compound; functional; volume [Å³/atom]
vacancy-ordered double perovskite Cs2HfBr6; HISS; 37